Computed values

Formula, Symmetry, System, Functional, Remark, Lowest optical phonon frequency at Γ (imaginary shown as negative) [cm⁻¹]
VTaTi2Si4, Pmm2, -, PET-OMat-S (machine-learned potential), -, 38.84
Ga2Al3N2As3, R3m, -, PET-MAD-S 1.6 (machine-learned potential), -, 52.80
MnSnO3, R3c, -, DFT (PBEsol), -, 113.2
WTiCV, R3m, -, PET-MAD-S 1.6 (machine-learned potential), -, 102.2
TiWO4, Cmmm, -, DFT (PBEsol), -, 67.19
Li6CS, P-6m2, -, SevenNet-l3i5 (machine-learned potential), -, 100.9
elemental silicon, C2/m, "+3.6% [100] uniaxial strain, lateral dimensions fixed", DFT (PBEsol), -, 79.56
BiLiTl2Cl6, P4/mmm, -, PET-OMat-S (machine-learned potential), -, -47.98
Sc2SeTe2, R3m, -, PBE+D3(BJ), -, 60.10
delta′-LiAl3, Pm-3m, +6.75% shear strain between [001] and [110], CHGNet 0.3.0 (machine-learned potential), -, 90.33
Sn2Si7C, P1, -, DFT (PBEsol), doubtful: it relaxed to a cell whose proportions differ from the given one's by over 8%, 58.28
ordered Mg0.375Hg0.625O, Pm, -, MACE-MPA-0 (machine-learned potential), -, 16.80